Crystal & Space group & System & Functional & Remark & Result \\
\hline
(100)-oriented tetragonal LaRhIn$_5$ surface & P4/mmm & outermost layer a half layer of In, subsurface LaRhIn$_2$ & r2SCAN meta-GGA & - & surface energy 1.01 J/m2 \\
scheelite-type HfSiO4 & I41/a & (110) surface, ending in 2 O over HfSi & r2SCAN meta-GGA & - & filled surface states above valence top 0.98 eV; tensile surface stress averaged over directions -0.6 N/m \\
alpha-CaF$_2$ & - & F-O pair (F$_{\mathrm{i}}$–O$_{\mathrm{F}}$) & r2SCAN meta-GGA & O_F–F_i(-2) is lower with its parts further apart & binding energy (positive if they attract) (O_F(-1) + F_i(-1) → O_F–F_i(-2)) -0.45 eV \\
orthorhombic Ga$_2$GeO$_5$ & Cmcm & Ga on the Ge site & HSE06 hybrid DFT & - & transition level above valence band (+2/+1) 0.83 eV; transition level below conduction band (+2/+1) 3.72 eV; transition level above valence band (+1/-1) 1.25 eV; transition level below conduction band (+1/-1) 3.29 eV \\
Hf5Si4 & P41212 & (110) surface, ending in half a plane of Hf over 2 Si & r2SCAN meta-GGA & - & outer atoms move out from slab middle (Hf) -0.17 Å \\
monoclinic RbTaO$_3$ & C2/m & O vacancy defect, 4i site at (0.12, 0, 0.45) & DD-RSH-CAM & - & transition level above valence band (+2/+1) 5.15 eV; transition level below conduction band (+2/+1) 1.84 eV; transition level above valence band (+1/0) 5.49 eV; transition level below conduction band (+1/0) 1.51 eV \\
(001)-oriented L10 MgIn surface & - & outermost layer Mg, subsurface In and, on the other side, outermost layer In, subsurface Mg & r2SCAN meta-GGA & - & mean surface energy 0.79 J/m²; mean tensile surface stress averaged over directions 1.2 N/m \\
KAg5S3 & P-62c & Mn on Ag's site, site 6h at 0.31 0.0 0.25 & r²SCAN with HSE06 band edges & further charges may be stable & unpaired electrons (charge +1) 5 \\
La4N2Se3 & C2/c & interstitial Se & r²SCAN+rVV10 with HSE06 band edges & - & transition level above valence band (+2/0) 0.78 eV; transition level below conduction band (+2/0) 1.61 eV; transition level above valence band (0/-2) 1.66 eV; transition level below conduction band (0/-2) 0.73 eV \\
2H-WSe2 & P63/mmc & C on Se's site, in the growth that favours it most & r²SCAN+rVV10 with HSE06 band edges & further charges may be stable & formation energy with Fermi level at valence band top (charge 0) 2.45 eV; formation energy with Fermi level at valence band top (charge -1) 3.24 eV; formation energy with Fermi level at valence band top (charge -2) 5.20 eV \\
cubic In$_8$As$_7$P & F-43m & Fe substitutional on In, Wyckoff 16e, x = 0.62, y = 0.62, z = 0.62 & r²SCAN+rVV10 with HSE06 band edges & - & unpaired electrons (charge 0) 5 \\
GaN & - & Mn-Ca pair (Mn$_{\mathrm{Ga}}$–Ca$_{\mathrm{Ga}}$) & HSE06 hybrid DFT & shallow levels aren't counted & highest stable charge 1 e; lowest stable charge -2 e \\
Rb2LiVCl6 & C2/m & (31-1) surface, ending in 2 Cl over Rb2LiVCl2 & r²SCAN+U & - & surface energy 0.19 J/m2 \\
double perovskite Sr$_2$DyNbO$_6$ & - & self-localized hole & r2SCAN meta-GGA & - & trapping energy 0.72 eV; level above valence band 1.89 eV; distortion energy 1.17 eV; hopping barrier 0.33 eV \\
rhombohedral HgCdO$_2$ & R-3m & Hg vacancy defect & r²SCAN with HSE06 band edges & further charges may be stable & unpaired electrons (charge +2) 2; unpaired electrons (charge +1) 1; unpaired electrons (charge -2) 0.00 \\
Ba2ZnSi2O7 & C2/c & (110) surface, ending in O over O and Si, from the bulk band edges & r2SCAN meta-GGA & - & ionization potential 6.73 eV \\
(011)-oriented layered perovskite NaYTiO$_4$ surface & Pbcm & outermost layer 2 O, subsurface Na$_2$Y$_2$Ti$_2$O$_4$, from the bulk band edges & r2SCAN meta-GGA & - & ionization potential 5.31 eV \\
Zn$_x$Sn$_{1-x}$Se (x = 0.743) & F-43m & disordered solid solution & HSE06 hybrid DFT & The cell didn't keep the structure that is given, since its atoms moved up to 1.4 Å from their sites and it was strained by 7%, so its values are those of a distorted form & computed band gap 1.77 eV \\
GaSb & - & interstitial Si diffusion, neutral & r2SCAN meta-GGA & - & migration barrier (in all three dimensions) 0.40 eV \\
(10-11)-oriented rhombohedral CaMg$_2$Ag$_2$Sn$_2$ surface & R-3m & outermost layer Sn, subsurface Mg and, on the other side, outermost layer Ag, subsurface Ag & r2SCAN meta-GGA & - & mean surface energy 0.89 J/m²; mean tensile surface stress averaged over directions 0.7 N/m \\
hexagonal W$_3$Se$_4$S$_2$ & P-6m2 & S on the Se site, 2g (0, 0, 0.4), in the defect's most favourable growth limit & r²SCAN+rVV10 with HSE06 band edges & The perfect crystal gains by a distortion that a defect or a carrier set off in another calculation, so it is probably unstable at 0 K, and these numbers are for the undistorted form & formation energy with Fermi level in mid gap -0.01 eV \\
(10-10)-oriented hexagonal AgCuAl$_2$O$_4$ surface & P-6m2 & outermost layer CuO$_2$, subsurface 2 Al, from the bulk band edges & HSE06 hybrid DFT & - & ionization potential 5.79 eV \\
(10-1)-oriented monoclinic CaY$_5$Se$_6$ surface & C2/m & outermost layer CaY$_5$Se$_6$, subsurface CaY$_5$Se$_6$ & r2SCAN meta-GGA & - & surface energy 0.52 J/m2 \\
(101)-oriented tetragonal MnGaAl surface & P4$_2$/mmc & outermost layer a half layer of Mn, subsurface 2 Al and, on the other side, outermost layer a half layer of Mn, subsurface 2 Ga & r2SCAN meta-GGA & - & mean surface energy 1.59 J/m²; mean tensile surface stress averaged over directions 0.3 N/m \\